DFT results

r2SCAN meta-GGA gives a pair made of a N substitutional on O and a Hf substitutional on Y in cubic yttrium(III) oxide (charge -1, C1 symmetry, atom: the defect's N, with 1 Hf, 3 Y and 1 O as neighbours) a single-atom spring constant k_max along the stiffest direction with all other atoms clamped of 23.0 eV/Å², an on-site IFC (intermediate axis, other atoms fixed) of 10.3 eV/Å² and a smallest eigenvalue of the on-site force-constant matrix with all other atoms held fixed of 9.95 eV/Å². r2SCAN meta-GGA gives a pair made of H at an interstitial site and an Al substitutional on Mg in rocksalt magnesium monoxide (charge 0, Cs symmetry, atom: the defect's H, with 4 Mg and 4 O as neighbours) a single-atom spring constant k_max along the stiffest direction with all other atoms clamped of 12.4 eV/Å², an on-site IFC (intermediate axis, other atoms fixed) of 10.9 eV/Å², a smallest eigenvalue of the on-site force-constant matrix with all other atoms held fixed of 7.94 eV/Å² and a harmonic ZPE(H) − ZPE(D) of 89 meV. r2SCAN meta-GGA predicts that Li on Zn's site next to Li on Zn's site in zinc-blende ZnSe (F-43m) (charge 0, Cs symmetry, atom: the defect's Li with the longer distance to its nearest Se, with 3 Se as neighbours) has a single-atom spring constant k_max along the stiffest direction with all other atoms clamped of 4.43 eV/Å², an on-site IFC (intermediate axis, other atoms fixed) of 3.98 eV/Å² and a smallest eigenvalue of the on-site force-constant matrix with all other atoms held fixed of 0.95 eV/Å². r2SCAN meta-GGA gives a pair made of Be at an interstitial site and a Sc substitutional on Ga in wurtzite gallium mononitride (charge +2, Cs symmetry, atom: the defect's Be, with 3 N and 5 Ga as neighbours) a single-atom spring constant k_max along the stiffest direction with all other atoms clamped of 21.4 eV/Å², an on-site IFC (intermediate axis, other atoms fixed) of 17.2 eV/Å² and a smallest eigenvalue of the on-site force-constant matrix with all other atoms held fixed of 8.53 eV/Å². r2SCAN meta-GGA predicts that Si on Hf's site next to Y on Hf's site in HfSiO4 (I41/amd) (charge -2, C1 symmetry, atom: the defect's Si, with 3 O as neighbours) has a single-atom spring constant k_max along the stiffest direction with all other atoms clamped of 25.0 eV/Å², an on-site IFC (intermediate axis, other atoms fixed) of 18.6 eV/Å² and a smallest eigenvalue of the on-site force-constant matrix with all other atoms held fixed of 15.0 eV/Å². r2SCAN meta-GGA gives a pair made of a P-on-In antisite defect and a Be substitutional on In in cubic indium monophosphide (F-43m) (charge 0, Cs symmetry, atom: the defect's P, with 4 P as neighbours) (remark: further local modes may be missing) a single-atom spring constant k_max along the stiffest direction with all other atoms clamped of 9.91 eV/Å², an on-site IFC (intermediate axis, other atoms fixed) of 9.22 eV/Å² and a smallest eigenvalue of the on-site force-constant matrix with all other atoms held fixed of 6.27 eV/Å². r2SCAN meta-GGA predicts that a pair made of interstitial O and interstitial O in monoclinic zirconium oxide (P2_1/c) (charge -2, C1 symmetry, atom: one of the defect's two O, with 1 O and 4 Zr as neighbours) has a single-atom spring constant k_max along the stiffest direction with all other atoms clamped of 30.1 eV/Å², an on-site IFC (intermediate axis, other atoms fixed) of 19.2 eV/Å² and a smallest eigenvalue of the on-site force-constant matrix with all other atoms held fixed of 7.52 eV/Å². r2SCAN meta-GGA gives a pair made of a P substitutional on Si and an As substitutional on Si in 4H-carborundum (P6_3mc) (4H polytype, charge 0, Cs symmetry, atom: the defect's P, with 4 C as neighbours) (remark: the structure may be metastable in r2SCAN) a single-atom spring constant k_max along the stiffest direction with all other atoms clamped of 41.6 eV/Å², an on-site IFC (intermediate axis, other atoms fixed) of 30.7 eV/Å² and a smallest eigenvalue of the on-site force-constant matrix with all other atoms held fixed of 20.3 eV/Å². r2SCAN meta-GGA gives La on Hf's site next to interstitial H in monoclinic HfO2 (P21/c) (charge +1, C1 symmetry, atom: the defect's H, with 1 O, 1 Hf and 1 La as neighbours) a single-atom spring constant k_max along the stiffest direction with all other atoms clamped of 42.9 eV/Å², an on-site IFC (intermediate axis, other atoms fixed) of 2.59 eV/Å², a smallest eigenvalue of the on-site force-constant matrix with all other atoms held fixed of 1.84 eV/Å² and a harmonic ZPE(H) − ZPE(D) of 87 meV. r2SCAN meta-GGA predicts that a pair made of a N substitutional on O and a Ge substitutional on La in hexagonal lanthanum(III) oxide (P-3m1) (charge 0, at a 4-fold site of O, C1 but nearly Cs symmetry, atom: the defect's N, with 1 Ge, 3 La and 2 O as neighbours) has a single-atom spring constant k_max along the stiffest direction with all other atoms clamped of 26.8 eV/Å², an on-site IFC (intermediate axis, other atoms fixed) of 7.67 eV/Å² and a smallest eigenvalue of the on-site force-constant matrix with all other atoms held fixed of 5.30 eV/Å². r2SCAN meta-GGA gives In on Ge's site next to P on Ge's site in diamond-cubic Ge (Fd-3m) (at the measured lattice, charge 0, C3v symmetry, atom: the defect's P, with 3 Ge and 1 In as neighbours) a single-atom spring constant k_max along the stiffest direction with all other atoms clamped of 11.3 eV/Å², an on-site IFC (intermediate axis, other atoms fixed) of 11.3 eV/Å² and a smallest eigenvalue of the on-site force-constant matrix with all other atoms held fixed of 11.2 eV/Å². r2SCAN meta-GGA gives S on C's site next to S on C's site in C (Fd-3m) (charge -2, Cs symmetry, atom: the defect's S, with 7 C and 1 S as neighbours) a single-atom spring constant k_max along the stiffest direction with all other atoms clamped of 70.4 eV/Å², an on-site IFC (intermediate axis, other atoms fixed) of 44.9 eV/Å² and a smallest eigenvalue of the on-site force-constant matrix with all other atoms held fixed of 41.5 eV/Å².